Calculations on the reaction Co(cyclo[C(CHCH3)CHCHCHCH])(EtCp)* → Co(EtCp)* + cyclo[C(CHCH3)CHCHCHCH]* on Si-terminated CoSi2(111) precovered with 16.1 Si per nm² (surface cell area 1.49 nm²) with r2SCAN+rVV10//rev-vdW-DF2 (remark: this method puts whole depositions too far uphill) yield a Δ_rE for separately adsorbed species of -1.50 eV.
Calculations on the reaction B-C + CH3OH → B-OCH3 + H-C of one molecule with one B-C bond in SiBCN (amorphous, 8 at% H, model formula Si28B24N54C8H10) (one reaction site chosen for its low-lying saddle point, scissile bond 1.64 Å, target B with a first shell of 1 N and 2 C, leaving C with 2 B and 2 Si at 91°, 117° and 121° to the scissile bond) with rev-vdW-DF2 on r2SCAN+rVV10 geometries (remark: the same calculation in r2SCAN+rVV10 missed its lab check on reaction energies; the glass is a bond-switching model; this glass's gap and easiest reactions may be those of defects; the molecule splits at another bond first) yield a ΔE_r with respect to the isolated gas molecule and the empty glass host (exothermic if < 0) of -1.81 eV.
Calculations on the reaction Pt(CH3)2(cod)* → Pt(CH2)(CH3)(cod)* + H* on Pt(111) (cod: 1,5-cyclooctadiene) with optB88-vdW//rev-vdW-DF2 (remark: this method puts whole depositions too far uphill; an adsorbate's ring lies on the surface, and has nearly left its metal) yield a Δ_rE for separately adsorbed species of -0.02 eV.
Calculations on the reaction AlHMe2 → AlMe2* + H* (dissociative adsorption) on Ru(0001) clean surface (1.01 nm² surface cell) with rev-vdW-DF2//r2SCAN+rVV10 (remark: not checked against measurements) yield a best-site reaction energy, separated reactants to product (best of the sites found) of -2.84 eV.
Calculations on the reaction Si3H8* → SiH3SiH2* + SiH3* on Co/Si-terminated CoSi(100) precovered with 8.5 Cl per nm² (1.17 nm² cell) with optB88-vdW//rev-vdW-DF2 (remark: not checked against measurements; the surface itself rearranges; it may split as it lands; the layer rearranges into a higher form than its reference, and a lower one may exist) yield a Δ_rE for separately adsorbed species of 1.60 eV.
With rev-vdW-DF2, we obtain for the reaction CNH2* → CNH* + H* on Al-terminated NiAl(100) (remark: not checked against measurements) a Δ_rE for separately adsorbed species of -0.98 eV.
With rev-vdW-DF2, we obtain for the reaction MoH(Cp)* → MoH* + (Cp)* on Si-terminated Mo5Si3(110) (remark: this method puts whole depositions too far uphill) a Δ_rE for separately adsorbed species of 2.45 eV.
With optB88-vdW//rev-vdW-DF2, we obtain for Cl abstraction from adsorbed Al(N(CH3)2)3Cl, yielding Al(N(CH3)2)3* + Cl*, on the Al-terminated (110) surface of D023 ZrAl3 (remark: this method puts whole depositions too far uphill) a Δ_rE for separately adsorbed species of -0.32 eV.
Calculations on the reaction CH2CCH(CH2)O* + O* → CH2CH(O)CCH* + OH* on Ir(100) with optB88-vdW//rev-vdW-DF2 (remark: not checked against measurements) yield a Δ_rE for separately adsorbed species of -0.29 eV.
Calculations on the reaction Hf(N(CH3)2)2(NH2)(Cp)* + H* → Hf(N(CH3)2)(NH2)(Cp)* + HN(CH3)2* on Hf/N-terminated HfN(100) with optB88-vdW//rev-vdW-DF2 (remark: this method puts whole depositions too far uphill) yield a Δ_rE for separately adsorbed species of 0.41 eV.
With optB88-vdW//rev-vdW-DF2, we obtain for the reaction NiCpN* → Ni(Cp)* + N* on Al-terminated Ni2Al3(10-11) (remark: this method puts whole depositions too far uphill) a Δ_rE for separately adsorbed species of -1.70 eV.
Calculations on the reaction Ru(CH3CH(CH2)CH3)F4* → Ru(CH3C(CH2)CH3)F4* + H* on Al/Ru-terminated RuAl(110) with rev-vdW-DF2 (remark: this method puts whole depositions too far uphill) yield a Δ_rE for separately adsorbed species of -0.57 eV.
Calculations on the reaction CH3C(CH2)CH3* → CH3C(CH2)CH2* + H* on Al/Cu-terminated θ-CuAl2(101) with rev-vdW-DF2 (remark: not checked against measurements; the surface itself rearranges) yield a Δ_rE for separately adsorbed species of -0.01 eV.
Calculations on the reaction Ge-S + H2S → Ge-SH + H-S of one molecule with one Ge-S bond in glassy GeS2 (for one representative 2.22 Å Ge–S bond, attacked Ge coordinated by 4 S, leaving S by 2 Ge, Ge–S–Ge angle 106°) with rev-vdW-DF2 on r2SCAN+rVV10 geometries (remark: the same calculation in r2SCAN+rVV10 missed its lab check on reaction energies; a learned potential made the glass) yield a ΔE_r with respect to the isolated gas molecule and the empty glass host (exothermic if < 0) of 0.14 eV.
With PBE0-D3(BJ) on r2SCAN+rVV10 geometries, we obtain for the reaction Al-O + H2 → Al-H + H-O of one molecule with one Al-O bond in glassy HfAl2O5 (at a representative 1.79 Å Al–O bond, with the attacked Al coordinated by 4 O, and the leaving O by 1 Al and 2 Hf at 120° and 128° to that bond) (remark: the same calculation in r2SCAN+rVV10 missed its lab check on reaction energies; a learned potential made the glass; other bonds change too; the search is unsure in glasses with a metal; the attacked bond doesn't fully break) a ΔE_r with respect to the isolated gas molecule and the empty glass host (exothermic if < 0) of 1.78 eV.
Calculations on the reaction CHCCHCHCHC* → CHCCH* + CHCHC* on N/Ti-terminated TiN(100) with rev-vdW-DF2 (remark: not checked against measurements) yield a Δ_rE for separately adsorbed species of 1.16 eV.